Calculations on the reaction Cu(acac)2(g) + Al(CH3)3(g) + 5/2 H2(g) → CuAl(s) + 2 CH3C(O)CHCCH2(g) + 3 CH4(g) + 2 H2O(g) (acac: acetylacetonate) with r2SCAN+rVV10//rev-vdW-DF2 (remark: this method missed its lab check, putting depositions too far uphill) yield an electronic reaction energy of 0.50 eV, a reaction free energy with each gas at 1 bar (200 °C) of -1.21 eV, a reaction free energy with each gas at 1 bar (300 °C) of -1.61 eV and a reaction free energy with each gas at 1 bar (400 °C) of -1.99 eV.
Calculations on Mn on B's site in BN [F-43m] (charge +1, spin 1/2, about D2d symmetry, nucleus: B with 4 N at 1.56 Å, 5.12 Å from the atom with the most spin, mean of 4 alike) with HSE yield a quadrupole coupling eQVzz/h of ¹¹B of -0.09 MHz and a net spin on the atom (in its Voronoi cell) of 0.000 electrons.
Calculations on an O atom (bonded to 3 In and 1 Zn at 2.07 to 2.19 Å) in amorphous In-Zn mixed oxide with a molar In-to-Zn ratio of 2:1 (defect-free, melt-quenched sample 6) with r²SCAN (remark: such values missed their lab check; a learned potential made the glass) yield a quadrupole coupling C_Q of ¹⁷O of 2.06 MHz and a field-gradient asymmetry η of 0.81.
Calculations on thermal ALD of Mo on Mo(111) using MoO2Br2 and Al(CH3)3 (doses: 10 Pa for 2 s then 100 Pa for 10 s, with 5 s purges) with a mean-field microkinetic model on RPBE//rev-vdW-DF2 (worse than guessing on published processes) (remark: this model missed its lab check; a real surface may go on oxidising; saturation is unsure, as dense layers rebuild the surface; no growth of Mo, with solid Al2O3 favoured; that may be false, as this functional puts deposition too far uphill) yield a net Mo growth per cycle (200 °C) of 0.00 atoms/nm² and a net Mo growth per cycle (300 °C) of 0.00 atoms/nm².
With HSE, we obtain for an O atom (bonded to 1 N at 1.17 Å; bonded to the added N; 1.1 Å into the amorphous InGaZnO4 from the interface) at an O vacancy with added N (charge +5; 0.5 Å into the amorphous InGaZnO4 from the interface) in a stack of SiO2 on InGaZnO4 (both amorphous) (remark: one small model of the interface; includes a wider rearrangement of the stack; an unsure alignment; atoms move off their sites; the passivant doesn't stay bonded at the defect) an intrinsic-atomic-orbital (IAO) charge of O (ground state) of -0.21 e.
With r²SCAN, we obtain for a Cr substitutional on In (Cr_{In}) in ZB InAs (defect charge +1, spin magnetic moment 2 μ_B) a distance from Cr to As (the 4 nearest As) of 2.45 Å.
Calculations on Al on Si's site next to interstitial H in ZrSiO4 [I41/amd] (charge 0, C1 symmetry, local vibrational mode: the 2nd highest of 4, a bend or wag of H across its bond to O) with HSE06 at r2SCAN's lattice (remark: may lie within the host's longitudinal optical band) yield a harmonic wavenumber of 1159 cm-1.
Calculations on the complex formed by a Mg substitutional on Si and a B substitutional on C (Mg_{Si}–B_{C}) in 4H-SiC [P63mc, no. 186] (on h-site C and h-site Si, spin moment 0 μB for charge +3 and 1 μB for charge +2, metastable state at charge +2) with HISS (remark: it has rearranged away from the named sites; the same atoms are lower as another defect; one charge is never the lowest (negative U); this method missed its lab check) yield a transition level above valence band (+3/+2) of 1.59 eV and a transition level below conduction band (+3/+2) of 2.09 eV.
Calculations on an O atom (bonded to 1 Al at 1.77 Å and 3 Mo at 2.08 to 2.22 Å; 3.2 Å from the defect's centre; 1.3 Å outside the electrode's outer plane) at C on O's site (0.9 Å outside the electrode's outer plane) in a stack of amorphous Al2O3 sandwiched between Mo(110) electrodes with 6.2 additional O atoms/nm² with PBEsol ΔSCF on r2SCAN geometries (remark: atoms' shifts narrowly missed their lab check; one small model of the interface; the stack has a lower, rebuilt form; includes a wider rearrangement of the stack; atoms move off their sites; the oxide's binding energies are probably too high) yield a core-level O 1s binding energy (from the Fermi level, calibrated to one measured line) of 531.42 eV.
Calculations on a Cl atom (in Cl3Si; bonded to Si, and to Ti of the surface; one of 4 alike) of the adsorbed product of the step Si2Cl6 → SiCl3* + SiCl3* (SiCl3 = trichlorosilyl) on clean (100) surface of TiN (at a coverage of 0.86/nm²) with r2SCAN+rVV10 (remark: the product may have lower forms) yield a bond length Cl-Si of 2.19 Å, a bond length Cl-Ti (to the surface) of 2.70 Å and a height above the adsorbate-free surface's top heavy atom of 2.6 Å.
Calculations on a freestanding HfO2 membrane with (110) faces and 8 cation layers, derived from the polar oIII polymorph (Pca2_1) (biaxially strained by +3%, bare surfaces, polar axis [001]) with PBEsol on r2SCAN+rVV10 geometries (remark: not checked against measurements; it may have no barrier to the lower form; only metastable) yield a surface energy (mean of both faces, relative to the equally strained crystal) of 1.53 J/m2, an energy relative to the bulk monoclinic (P21/c) phase without strain of 598.5 meV per cation and a magnitude of the difference between its faces' vacuum levels of 0.00 eV.
Calculations on CH4 on the hydrogen-terminated diamond (111) surface (one H per top-layer C atom) (adsorbed without dissociation, 1.14/nm²) with rev-vdW-DF2//r2SCAN+rVV10 (remark: not checked against measurements) yield an adsorption energy (negative if bound) of -0.10 eV.